Simulation summary

- C4H6AuClN2 [P-1]: r²SCAN+rVV10 hole effective mass at 2° from [10−1] 0.53 m_e, hole mass 10° off the (010) normal 7.8 m_e, hole effective mass at 11° from [111] 17 m_e
- BaS4Sn2Tl2 [#12]: r²SCAN+rVV10 m* of holes at 24° from the normal to (100) 0.13 m_e, m*h,b 0.26 m_e, hole effective mass at 21° from [10−1] 0.75 m_e
- C24H36N2O6 [#2]: r²SCAN+rVV10 c-axis hole mass mh,c 2.6 m_e, hole effective mass at 20° from [1−10] 31 m_e
- C24H32Cl2N8O2Pt [#2]: r²SCAN+rVV10 hole effective mass at 12° from [101] 8.0 m_e, hole effective mass mh* at 5° from [010] 20 m_e